WSi2, step running along the [1-10] direction on the (110) facet, C11b structure, unreconstructed, one layer high, from the vicinal (2 2 -1) surface with terraces 15.6 Å wide, third lowest-energy edge termination in PBEsol at midway chemical potentials, whose least coordinated atom is W with 5 neighbours, with 1 fewer Si atom per period than the crystal and its terraces would have, for the W atom with 5 neighbours within 3.13 Å
functional: PBEsol
outward displacement from the bulk site (normal to the vicinal surface): -0.16 Å
mean change in its bond lengths from the bulk: -4.1 %
centre of its occupied d states (relative to the Fermi level): -2.08 eV

adsorbed CH3CH2CH2CH3 on Al/Rh-terminated RhAl(110)
functional: optB88-vdW//rev-vdW-DF2
remark: the same calculation in rev-vdW-DF2 missed its lab check
adsorption energy (negative if bound): -0.55 eV
formation energy (against CH4(g) and H2(g)): 1.41 eV

AlHCp adsorbed on Al/Sc-terminated Al3Sc(111)
functional: rev-vdW-DF2
net Bader charge on the adsorbate: -0.18 e
work function change on adsorption (one adsorbate per 1.16 nm²): -0.52 eV
highest harmonic wavenumber of the adsorbate: 3156 cm-1

amorphous In-Ga-Zn oxide (In:Ga:Zn = 4:1:1), O atom (bonded to 3 In and 1 Zn at 2.06 to 2.20 Å), defect-free, quenched sample 3
functional: LAK on r2SCAN geometries
remark: such values missed their lab check; a learned potential made the glass
quadrupole coupling C_Q of ¹⁷O: 2.79 MHz

gaseous Cu(acac)(C2Me2), C2Me2: 2-butyne, acac: acetylacetonato
functional: PBE0-D3(BJ)
Cu-O distance (centre to ligand): 1.925 Å
Cu-C distance (centre to ligand): 1.927 Å
intrinsic atomic orbital charge on the central Cu: 0.93 e
Bader charge on the central Cu: 0.76 e

an adatom of S on free-standing monolayer 1T-PtS2
functional: dielectric-dependent range-separated hybrid r2SCAN
remark: the defect holds the carrier little better than the perfect sheet does; a charge is only barely stable; such values missed their lab check
transition level above valence band (0/-1): 3.04 eV
transition level below conduction band (0/-1): 0.12 eV
transition level relative to the vacuum level (0/-1): -4.23 eV

wurtzite GaN alloyed with Zn and Zr at 16.7% and 16.7% of the cation sites, respectively, (0001) film at +2% biaxial strain, one quasi-random Ga32Zn8Zr8N48 cell
functional: r2SCAN
remark: not checked against measurements
lattice constant a: 3.339 Å
lattice constant c: 5.139 Å

wurtzite GaN alloyed with Mg and Ti at 8.33% and 8.33% of the cation sites, respectively, (0001) film at -2% biaxial strain, one quasi-random Ga40Mg4Ti4N48 cell
functional: r2SCAN+rVV10
effective coordination number of N: 3.9
mean bond length of N: 1.932 Å

freestanding ZrO2 membrane with (-111) faces and 6 cation layers, derived from the monoclinic P21/c polymorph, bare, doped with 1 Si for Zr per 44 Å² cell, dopants in the middle layers
functional: one-shot HSE06 on r2SCAN+rVV10 orbitals and geometries
remark: not checked against measurements
solution energy (taking up α-cristobalite and giving off monoclinic ZrO2): 2.200 eV per Si

reaction TiCl4* + Si* → TiCl3* + SiCl* on Si-terminated C54-TiSi2(111) precovered with 8.8 Si per nm², 1.36 nm² cell
functional: RPBE//rev-vdW-DF2
remark: the barrier may be too low, as DFT didn't follow the whole path; DFT didn't follow the whole path
activation barrier from the separately adsorbed reactants: 0.43 eV

ZrHfO4 (P-1), arsenic on the hafnium site, an ordered alloy, with the pure elements as reservoirs
functional: HSE06
remark: a hybrid suits this metal reservoir poorly; not checked against measurements
formation energy with Fermi level in mid gap: 8.24 eV
most stable charge with Fermi level in mid gap: -1 e
formation energy with Fermi level at valence band top (charge +1): 6.25 eV
formation energy with Fermi level at valence band top (charge -1): 10.97 eV

amorphous 5:1:6 indium-gallium-zinc oxide, O atom (neighbours Zn at 1.94 Å (which has 4 O), Zn at 2.07 Å (5 O), Zn at 2.15 Å (5 O), In at 2.19 Å (5 O); 2.54 Å from the defect) at interstitial H (charge 0; as H on metal; nearest metals Zn at 1.8 Å, Zn at 1.8 Å, Zn at 1.8 Å, In at 2.9 Å and Zn at 3.3 Å)
functional: HSE06 on r2SCAN geometries
remark: a learned potential made the glass; the structure isn't a minimum in HSE06; this form is never the stable one in HSE06
isotropic ¹⁷O hyperfine coupling: -28.0 MHz
principal ¹⁷O hyperfine value (smallest in size): -2.0 MHz
principal ¹⁷O hyperfine value (middle in size): -2.2 MHz
principal ¹⁷O hyperfine value (largest in size): -79.8 MHz

Al-for-Hf substitution in a monoclinic HfO2(001) stack with TaN(001) electrodes on both sides, 3.2 Å from the electrode's outer plane at interface 1, in the monoclinic HfO2, at a site bonded to 1 N + 6 O, 7.5×10¹³ per cm²
functional: LAK
remark: one site in one model; the defect moves or rebonds away from this site; includes another atom's leaving its site
number of Bader electrons that the electrode gains from the defect: -0.56
Bader charge of the Al atom: 1.68 e

amorphous HfO2 bearing 6.7 OH groups per square nanometer, intact adsorbed HfF4, coverage 0.84 per nm²
functional: r2SCAN on r2SCAN+rVV10 geometries
remark: one small patch, and a learned potential made the glass
shift of the vacuum level by the adsorbate (relative to the adsorbate-free surface): 0.83 eV

single Mo adatom on Ti-substituted Ru(0001) (Ti in 1/4 of the top layer)
functional: PBEsol
remark: the same calculation in r2SCAN+rVV10 missed its lab check on metal adatoms; the added element's arrangement is assumed
adsorption energy from the free atom (negative if bound): -6.577 eV

amorphous 2:2:1 indium-gallium-zinc oxide, O atom (bonded to 2 In and 1 Ga at 1.90 to 2.10 Å), defect-free, quenched sample 5
functional: r2SCAN with semicore states
remark: such values missed their lab check; a learned potential made the glass
quadrupole coupling C_Q of ¹⁷O: 4.85 MHz

Mo (Im-3m), Ti migration by the vacancy mechanism, path: the lowest for long-range travel, on Mo's site, paired with a vacancy of Mo
functional: RPBE
remark: a rival form or path lies close; the same calculation in PBEsol missed its lab check
migration volume (positive if pressure raises the barrier): 0.6 Å³
slope of the migration barrier with tensile biaxial strain in the (110) plane (minimum over orientations): -54 meV/%
slope of the migration barrier with tensile biaxial strain in the (110) plane (maximum over orientations): 32 meV/%
slope of the migration barrier with tensile strain under uniaxial stress along [100] (minimum over orientations): -6 meV/%
slope of the migration barrier with tensile strain under uniaxial stress along [100] (maximum over orientations): -1 meV/%

wurtzite GaN alloyed with Mg and Nb at 8.33% and 4.17% of the cation sites, respectively, stress-free, one quasi-random Ga42Mg4Nb2N48 cell
functional: HSE06
remark: not checked against measurements
static permittivity perpendicular to c (at fixed strain): 9.72
static permittivity along c (at fixed strain): 10.95

aqueous cleavage of the Hf-O bond of Hf(OH)3-OTi(OH)3 (a cluster model of doped or mixed HfO2) by F⁻, 3 further explicit waters, etchant at 1 mol/L, a path on which the metal first binds the new group
functional: ωB97M-V/SMD//B3LYP-D4
remark: this method missed its lab check; the metal has fewer neighbors than in many solids, so may react far more easily than its film; the metal may hold too few waters; ωB97M-V's barriers on metals are below measured ones; forms with a further bridge, which can be much lower, were left out
Gibbs energy barrier at 25 °C (largest rise from the reactants or any minimum reached first): 63.4 kJ/mol
log10 of the Eyring rate per bond in s⁻¹ (25 °C, 1 mol/L of etchant): 1.7

PF2O* dissociation to PFO* + F* at the (111) surface of iridium
functional: rev-vdW-DF2
remark: this method missed its lab check
activation barrier from the adsorbed reactant: 1.39 eV

zinc-blende AlP (F-43m), interstitial N
functional: r2SCAN with HSE06 band edges
remark: a lower state may be missing
transition level above valence band (+1/0): 0.53 eV
transition level below conduction band (+1/0): 1.75 eV
transition level above valence band (0/-1): 1.68 eV
transition level below conduction band (0/-1): 0.61 eV

AlN(10-10), with one NH2 on each top Al and one H on each top N, Cl atom (in AlCl2; bonded to Al; accepting 3 H bonds from N; one of 2 alike) of the adsorbed product of the step N-H* + AlCl3 → N-AlCl2* + HCl, coverage 1.08 per nm²
functional: HSE06 ΔSCF on r2SCAN+rVV10 geometries
remark: its lab check passed, but had no case like this; the product may have lower forms
core-level Cl 2p3/2 binding energy (from the vacuum level of the adsorbate-free surface, calibrated to one measured line): 203.51 eV

underdense amorphous InGaZnO4 of density 5.53 g/cm³, O atom (bonded to 2 In and 1 Ga at 1.89 to 2.11 Å), defect-free, quenched sample 2
functional: r2SCAN
remark: such values missed their lab check; a learned potential made the glass
quadrupole coupling C_Q of ¹⁷O: 4.72 MHz
field-gradient asymmetry η: 0.47

TiN (100), bare, reaction [C2H5O]* + RuCp2 → C5H5* + [C2H5O]Ru(C5H5) (RuCp2 = bis(cyclopentadienyl)ruthenium) at a full inhibitor layer of ethanol (bound by EtOH → C2H5O* + ½ H2; 6.7 per nm²), less one molecule per cell,, 1.78 nm² cell, gas at 10 Pa
functional: transition-state theory on rev-vdW-DF2//r2SCAN+rVV10
remark: not checked against measurements; a lower path may exist; from a constrained structure, not a true saddle; its electronic state is in doubt; the final products' energy is unknown; with estimated vibrations
log10 of the net rate per site in s⁻¹, ignoring competing reactions (150 °C): -49.8
log10 of the net rate per site in s⁻¹, ignoring competing reactions (250 °C): -40.2
log10 of the net rate per site in s⁻¹, ignoring competing reactions (350 °C): -33.7